Calculated properties

beta-Ga2O3 (space group C2/m), +2% biaxial strain in the (001) plane | DFT-LDA | energy relative to the unstrained cell: 8.807 meV/atom | mean in-plane stress, positive in tension: 6.766 GPa
In3SbP2As2 (space group Amm2), on the lattice of In3GaP2As2 | HSE06 hybrid DFT | density of states within about 0.2 eV of the Fermi level: 0.192 states/eV per atom
GeSi₃ (space group No. 10) | GFN1-xTB (tight binding) | highest zone-centre vibration of the computed cell: 443.7 cm⁻¹
MgAlIn₂ (space group No. 119), +3% biaxial (001) strain at constant perpendicular cell length | LAK | theoretical band gap: 0.00 eV
YHfIrZn (space group No. 216) | DFT (PBEsol) | bulk modulus: 133 GPa
W₄S₅Se₃ (space group No. 156), under 1 GPa pressure | rVV10 | theoretical smallest direct gap: 0.579 eV
Li₂TlI₃ (space group No. 115) | vdW-DF3-opt1 | volume: 32.9 Å³ per atom
TaNb₂Au₆ (space group No. 166) | r2SCAN+SOC | volume: 17.1 Å³ per atom
VTi₃Si₂Ge₂ (space group No. 47) | DFT (PBEsol) | volume: 14.5 Å³ per atom
GaAl3N2P2 (space group Cmm2) | DFT (PBEsol) | lowest optical phonon at the zone centre (negative if imaginary): 144.5 cm⁻¹
Cd₂MgSeTe₂ (space group No. 5) | r2SCAN meta-GGA | mean distance from the Mg site to its 2 nearest neighbours: 2.838 Å
silicon monotelluride (space group No. 36), (010) biaxial strain, ε = -1% | rev-vdW-DF2 | volume: 28.1 Å³ per atom
FeNiAl2 (space group P4/mmm), on the lattice of FePdAl2 | TPSS | density of states within about 0.2 eV of the Fermi level: 0.538 states/eV per atom | mean Fermi velocity: 3.086 10⁵ m/s
Li₂ScGaSe₄ (space group No. 82) | r2SCAN meta-GGA | lowest optical phonon at the zone centre (negative if imaginary): 70.56 cm⁻¹ | mean electronic relative permittivity: 5.042 | long-wavelength refractive index (mean over directions): 2.245 | birefringence (extraordinary less ordinary index): 0.072
Zr₆AlN (space group No. 148) | HSE06 hybrid DFT (remark: without LO-TO splitting) | highest zone-center phonon frequency: 537 cm⁻¹
SrAgSi (space group No. 194) | r2SCAN meta-GGA (remark: without LO-TO splitting) | highest zone-center phonon frequency: 281 cm⁻¹
infinite-layer CaCuO₂, +1.5% strain applied along the [110] axis | r2SCAN meta-GGA | lattice constant a: 3.854 Å | lattice constant c: 3.159 Å | density: 4.801 g/cm³ | mean distance to the nearest neighbour: 2.068 Å | shortest distance from O to its first shell of neighbours: 1.927 Å | longest distance from O to its first shell of neighbours: 1.927 Å [experiment: unstrained CaCuO2 (tetragonal, P4/mmm): a = 3.85, c = 3.16 Å]
Mg3Sc3Rh2 (space group P-62m) | PET-OMat-S (machine-learned potential) | formation energy: -0.48 eV per atom
W₂MoNi (space group No. 123) | DFT (PBEsol) | density of states within about 0.2 eV of the Fermi level: 0.808 states/eV per atom | mean Fermi velocity: 5.304 10⁵ m/s | shear modulus (Hill average): 87.25 GPa | Young's modulus (Hill average): 237.4 GPa | elastic constant C11: 334.6 GPa | elastic constant C12: 262.1 GPa
LaInSe2 (space group P21/m) | DFT (PBEsol) | volume: 25.8 Å³ per atom
VTaSi (space group No. 129) | r2SCAN meta-GGA | volume: 15.5 Å³ per atom
calcium ferrite-type CaAl₂O₄ (space group No. 62) | MGGAC | theoretical smallest direct gap: 5.844 eV
trigonal BaSi2 (space group P-3m1), -1.5% biaxial strain in the (11-20) plane | HSE06 hybrid DFT (remark: doubtful) | mean Fermi velocity: 6.235 10⁵ m/s
Sr₃CaS₂O₂ (space group No. 123) | AM05 | hole mass (harmonic mean over directions): 0.775 m_e | shear modulus (Hill average): 42.75 GPa | Young's modulus (Hill average): 104.5 GPa | highest zone-centre vibration of the computed cell: 320.0 cm⁻¹ | Poisson's ratio (Hill average): 0.222 | longitudinal speed of sound in a polycrystal: 5.624 km/s
ZnSbI (space group Cmcm) | r2SCAN+rVV10 | hole mass (harmonic mean over directions): 0.257 m_e
FeRu₂In (space group No. 166) | DFT (PBEsol) | net magnetic moment: 0.00 μB per atom
CaPtP (space group No. 109) | r2SCAN meta-GGA | resistivity from phonons at 300 K (in the basal plane): 29.64 μΩ cm | resistivity from phonons at 300 K (along c): 32.08 μΩ cm | electron-phonon coupling constant λ: 0.439 | electrons' mean free path at 300 K: 6.611 nm
MgCdSeS (space group Cc) | r2SCAN+D4 | static dielectric constant: 7.8
La₂AuGe (space group No. 225) | SevenNet-l3i5 (machine-learned potential) | shear modulus (Hill average): 13.93 GPa | Young's modulus (Hill average): 39.05 GPa | elastic constant C11: 76.28 GPa | elastic constant C12: 60.82 GPa | elastic constant C44: 20.66 GPa | Poisson's ratio (Hill average): 0.401
HfTiAu₂ (space group No. 99), under 7.5 GPa pressure | DFT (PBEsol) (remark: without LO-TO splitting) | highest zone-center phonon frequency: 272 cm⁻¹
YCo₂Ag (space group No. 123) | DFT (PBEsol) | net magnetic moment: 0.41 μB per atom
Zn₃Cd₂In₂S₈ (space group No. 22) | PET-OMAD-S (machine-learned potential) | shear modulus (Hill average): 21.71 GPa | Young's modulus (Hill average): 57.06 GPa | highest zone-centre vibration of the computed cell: 325.2 cm⁻¹ | energy of mixing from Zn5In2S8 and Cd5In2S8 in the I-4m2 structure: 6.320 meV/atom | Poisson's ratio (Hill average): 0.314 | longitudinal speed of sound in a polycrystal: 4.244 km/s